Compound, Case, Functional, Remark, Smallest-magnitude principal value of the ¹³⁹La hyperfine tensor [MHz], Lanthanum-139 principal hyperfine constant A_2 (second largest in magnitude) [MHz], Largest-magnitude principal value of the HFC tensor A(¹³⁹La) [MHz]
hexagonal La2O3, "nearest-neighbor Y_La–Zr_La pair, charge 0, spin 1/2, about Cs symmetry, nucleus: La with 7 O at 2.39 to 2.79 Å, 3.5 Å from the atom with the most spin, mean of 2 alike", HSE, this charge is never the stable one; the isotropic part lacks core polarization, 3.65, -6.74, -8.21